Simulation summary

Calculations on monoclinic sodium lead plutonium iodide Na2PbPuI8 (space group P2/m) with r²SCAN+U yield a Pu–I nearest-neighbor distance of 3.01 Å, a Na–I nearest-neighbor distance of 3.08 Å and a Pb–I nearest-neighbor distance of 3.15 Å. With DFT-r2SCAN, we obtain for tetragonal Ca-Hf-Ir-Al compound CaHfIr2Al (space group I-4m2) a smallest iridium–iridium separation d_min of 2.56 Å, a Hf–Ir nearest-neighbor distance of 2.61 Å, an Ir–Al nearest-neighbor distance of 2.61 Å and a Ca–Ir nearest-neighbor distance of 3.23 Å. Calculations on monoclinic Cs6BrF5 (space group C2/m) with r²SCAN+rVV10 yield a Cs–F nearest-neighbor distance of 2.80 Å and a Cs–Br nearest-neighbor distance of 3.40 Å. With r²SCAN+U, we obtain for monoclinic iron neptunium oxide FeNpO4 (space group P21/c) a Np–O nearest-neighbor distance of 1.95 Å and a Fe–O nearest-neighbor distance of 2.04 Å. Calculations on monoclinic lithium thallium indium iodide Li2Tl3InI6 (space group C2/m) with r²SCAN+rVV10 yield a Li–I nearest-neighbor distance of 2.92 Å, a Tl–I nearest-neighbor distance of 3.33 Å and an In–I nearest-neighbor distance of 3.35 Å. Calculations on rhombohedral La-Ru-Rh-Pt compound La6RuRhPt2 (space group R3) with DFT-r2SCAN yield a La–Ru nearest-neighbor distance of 2.86 Å, a La–Pt nearest-neighbor distance of 2.94 Å and a La–Rh nearest-neighbor distance of 2.94 Å. Calculations on rhombohedral Ca-Pd-Al compound CaPd2Al (space group R-3m) with DFT-r2SCAN yield a Pd–Al nearest-neighbor distance of 2.57 Å and a Ca–Pd nearest-neighbor distance of 3.00 Å. Calculations on orthorhombic zirconium titanium arsenide Zr3Ti4As4 (space group Immm) with DFT-r2SCAN yield a Ti–As nearest-neighbor distance of 2.53 Å and a Zr–As nearest-neighbor distance of 2.76 Å. Calculations on orthorhombic Sr-Mg-Zn compound SrMg2Zn (space group Cmcm) with DFT-r2SCAN yield a Mg–Zn nearest-neighbor distance of 2.81 Å and a Sr–Zn nearest-neighbor distance of 3.26 Å. With DFT-r2SCAN, we obtain for tetragonal Hf-Ni-Pd compound HfNiPd (space group I4mm) a Hf–Ni nearest-neighbor distance of 2.66 Å and a Ni–Pd nearest-neighbor distance of 2.76 Å. Calculations on tetragonal Cr-Ni-Rh compound Cr2NiRh9 (space group P4/mmm) with DFT-r2SCAN yield a Ni–Rh nearest-neighbor distance of 2.65 Å, a smallest rhodium–rhodium separation d_min of 2.65 Å and a Cr–Rh nearest-neighbor distance of 2.66 Å. With DFT-r2SCAN, we obtain for Co2MoAl (space group P4/mmm) a Co–Al nearest-neighbor distance of 2.47 Å and a Co–Mo nearest-neighbor distance of 2.61 Å. With DFT-r2SCAN, we obtain for Cr3Ni12Cu (space group P4/mmm) a Ni–Cu nearest-neighbor distance of 2.48 Å, a smallest nickel–nickel separation d_min of 2.48 Å and a Cr–Ni nearest-neighbor distance of 2.49 Å. With DFT-r2SCAN, we obtain for monoclinic Ba-Pt-Ga compound BaPt2Ga2 (space group P21/c) a Pt–Ga nearest-neighbor distance of 2.44 Å and a Ba–Pt nearest-neighbor distance of 3.28 Å. Calculations on tetragonal calcium iron nickel arsenide CaFeNiAs2 (space group I-4m2) with DFT-r2SCAN yield a Fe–As nearest-neighbor distance of 2.36 Å, a Ni–As nearest-neighbor distance of 2.36 Å and a Ca–As nearest-neighbor distance of 3.18 Å. With r²SCAN+U, we obtain for rhombohedral silver magnesium manganese oxide Ag2MgMn2O6 (space group R-3) a Mn–O nearest-neighbor distance of 1.91 Å, a Mg–O nearest-neighbor distance of 2.04 Å and an Ag–O nearest-neighbor distance of 2.50 Å.